Computed values

compound	case	method	remark	nuclear quadrupole coupling constant C_Q of ¹⁷O [MHz]
amorphous Ga-Zn mixed oxide with a molar Ga-to-Zn ratio of 1:5	O atom (bonded to 1 Ga and 3 Zn; 3.37 Å from the defect) at interstitial H (charge +1; as a hydroxyl; nearest metals Zn at 2.4 Å, Zn at 2.5 Å, Zn at 2.6 Å, Zn at 2.8 Å and Zn at 2.8 Å)	LAK on r²SCAN geometries	such values missed their lab check; a learned potential made the glass	-2.41